DFT results

bare Mo(110), surface Mo atom (bonded to 10 Mo, and to Cl and Al of the adsorbate; level with the adsorbate-free surface's top heavy atom) beside intact adsorbed AlMe2Cl, coverage 0.89 per nm² | PBEsol ΔSCF on r2SCAN+rVV10 geometries (remark: its lab check passed, but had no case like this; at best metastable, as a reacted form is lower) | molybdenum 3d5/2 electron binding energy below the Fermi level after calibration against a single experimental peak 227.70 eV | ΔBE(Mo 3d5/2) vs. the substrate peak -0.20 eV